First-principles data

compound & space group & theory & lattice parameter a [Å] & unit-cell edge length b [Å] & c-axis length [Å] & density ρ [g/cc] & mean nearest-neighbour distance [Å] & avg. distance from Pb to its 6 NNs [Å] \\
\hline
CaPb$_{2}$Te$_{3}$ & Immm & HSE06 & 4.582 & 6.476 & 13.78 & 6.801 & 3.223 & 3.254 \\